With rev-vdW-DF2, we obtain for SiHCl₂ adsorbed on δ-Ni₂Si(100) (b < a < c setting) with Ni termination a smallest bond length between Si of the adsorbate and Ni of the surface of 2.21 angstrom, a smallest bond length between H of the adsorbate and Ni of the surface of 1.60 angstrom, a smallest bond length between Cl of the adsorbate and Ni of the surface of 2.32 angstrom, a longest intra-adsorbate Cl-Si bond length of 2.21 angstrom and an intramolecular Si–H bond length of the adsorbed species of 1.69 angstrom.
With LAK on r2SCAN geometries, we obtain for a Ga atom (neighbours O at 1.78, 1.88, 1.91 and 1.94 Å; nearest metal Ga at 2.79 Å; 1.91 Å from the defect) at an O vacancy (charge +1; the missing O was bonded to 3 Ga; nearest metals Ga at 1.8 Å, Ga at 1.8 Å, Ga at 1.9 Å, Ga at 3.4 Å and Ga at 3.5 Å) in amorphous Ga₂O₃ (remark: not checked against measurements; a learned potential made the glass; the isotropic part lacks core polarization; this form is never the stable one in HSE06) an a_iso for ⁶⁹Ga of 1.0 MHz, a principal ⁶⁹Ga hyperfine coupling constant of smallest magnitude of -7.3 MHz, an intermediate-magnitude principal value of the ⁶⁹Ga hyperfine tensor of -10.1 MHz and a largest-magnitude principal value of the ⁶⁹Ga hyperfine tensor of 20.2 MHz.
With rev-vdW-DF2, we obtain for SiI adsorbed on the Mo(110) surface (remark: this method missed its lab check) a formation energy E_f with respect to gaseous SiH₄, HI and H₂ of -2.52 eV.
Calculations on iPrOH adsorbed on bare α-MoO3(010) (intact molecule, surface coverage 0.77 nm^-2) with RPBE-D3//r2SCAN+rVV10 yield a ΔE_ads (negative means binding) of -0.34 eV.
Calculations on the reaction Al-O + CH3OH → Al-OCH3 + H-O of one molecule with one Al-O bond in a-Al₂O₃ (for one 1.73 Å Al–O bond chosen for its low-energy transition state, attacked Al coordinated by 4 O, leaving O by 3 Al, Al–O–Al angles 127° and 134° to that bond) with PBE0-D3(BJ) on r2SCAN+rVV10 geometries (remark: barely checked against measurements; a learned potential made the glass; other bonds change too; probably about 0.2 eV too low, to judge by coupled cluster on molecules; the search is unsure in glasses with a metal; the attacked bond doesn't fully break; includes a lasting rearrangement of the glass) yield a transition state energy E_TS (referenced to the free gas and pristine glass) of 1.11 eV.
Calculations on the reaction PH3(g) + H* → PH2* + H2(g) (exchange with a surface group; the two bonds swap partners) at a surface Si atom on H-passivated Si(001)-(2×1) with +1.5% biaxial in-plane strain (slab model with a 2.44 nm² lateral cell) with transition-state theory on ωB97M-V//r2SCAN+rVV10 (remark: not checked against measurements) yield a lg(r/s⁻¹) per free surface site, gas → TS, 1 Torr, 400 °C of -14.3, a lg(r/s⁻¹) per free surface site, gas → TS, 1 Torr, 600 °C of -10.3, a lg(r/s⁻¹) per free surface site, gas → TS, 1 Torr, 800 °C of -7.7, a lg(r/s⁻¹) per free surface site, gas → TS, 1 Torr, 1000 °C of -5.9, a log10[k(400 °C)/s⁻¹], starting from the adsorbed state of -6.9 and a log10[k(600 °C)/s⁻¹], starting from the adsorbed state of -2.5.
Calculations on Mo(PF₃)₂* → Mo(PF₃)* + PF₃* on the Si-terminated (101̄1) surface of hexagonal MoSi₂ with harmonic transition-state theory on optB88-vdW//rev-vdW-DF2 (remark: the same calculation in rev-vdW-DF2 missed its lab check on barriers; only an estimate, as no saddle converged) yield a log10 of the forward rate constant in s⁻¹ at 200 °C of -0.2, a log10 of the forward rate constant in s⁻¹ at 300 °C of 2.2, a log10 of the forward rate constant in s⁻¹ at 400 °C of 3.9 and a base-10 logarithm of the per-site reverse rate constant in s⁻¹ at 300 °C and unit coverages of 6.5.
Calculations on wurtzite-type GaN with lutetium substituted on 8.33% of the cation sites (single-domain (0001) epitaxial film, +1% biaxial strain, alloy modeled by one Ga₄₄Lu₄N₄₈ SQS) with r2SCAN+rVV10 yield a frozen-ion piezoelectric constant e33 of -0.82 C/m2, an ionic contribution to the piezoelectric coefficient e33 of 2.03 C/m2 and an elastic constant C33 without internal-strain relaxation of 417 GPa.